First-principles data

Task: estimate the r2SCAN result for the (10$\bar{1}$) surface of B2 Ir3 Y1 in C2/m, monoclinic.
Answer: surface energy per unit area 1.63 J/m^2

Q: What does r2SCAN (Freysoldt) give for an isolated Ti impurity in HfO$_2$ at Δμ(O) = −3 eV?
A: The thermal trap depth (1st electron) is 1.21 eV, the E$_{opt}$ of the first trapped electron is 2.00 eV and the binding energy E$_b$ is 0.000 eV.

Q: What does band alignment (HSE06, as a correction to r2SCAN) give for the (10$\bar{1}$0) surface of 2H delafossite AuAlO$_2$ (against: TiO2)?
A: The CBO vs rutile TiO$_2$ (HSE06) is 1.20 eV, the hole barrier height from rutile TiO$_2$ (HSE06) is -2.80 eV and the min(CBO, VBO) with respect to rutile TiO$_2$ (HSE06) is -2.80 eV.

Q: What does r2SCAN give for B1 Re2 Si1 in Cmcm, orthorhombic?
A: The ΔH$_f$ is -0.18 eV per atom.

Q: What does r2SCAN+rVV10 give for C1 Se2 Ta2 in P$\bar{3}$m1, trigonal?
A: The ΔH$_f$ is -0.92 eV per atom.

Task: estimate the r2SCAN result for Ge2 Ni1 Th1 Zn1 in I$\bar{4}$m2, tetragonal.
Answer: magnetization M 0.00 μ_B/atom

Q: What does r2SCAN+rVV10 give for BiCdO2Cl in R-3m?
A: The magnetization M is 0.00 μ_B/atom.

Task: estimate the r2SCAN result for Li1 Pt1 Sn1 Y1 in F$\bar{4}$3m, cubic.
Answer: volume per atom 18.8 Å3/atom

Task: estimate the BEEF-vdW result for Ga2 Pd6 Pr3 in Im$\bar{3}$m, cubic (compare: mixture).
Answer: BEEF-vdW formation energy -0.785 eV per atom, formation energy uncertainty from the BEEF-vdW ensemble 0.057 eV per atom, spread in the energy relative to the mixture of competing phases 26 meV atom⁻¹ and ensemble probability of stability against decomposition into its competing phases 10 %

Task: estimate the PBE result for Pd(111) (ε = +2%, T = 180 °C).
Answer: ε$_d$ − E$_F$ -1.75 eV, lowest swap energy with the first subsurface layer 0.00 eV, metal–CO stretching wavenumber at the top site 463 cm^-1 and C–O stretching frequency of atop CO 2057 cm^-1

Q: What does r2SCAN+rVV10 give for Sc1 Te5 in Cmcm, orthorhombic?
A: The E$_{exfol}$ is 17.2 meV/Å².

Q: What does r2SCAN give for C1 Hf4 S1 in P$\bar{6}$m2, hexagonal?
A: The E$_{surf}$ for the lowest-energy termination of the most easily formed face is 1.53 J/m^2 and the work function Φ for the most stable facet and termination is 5.05 eV.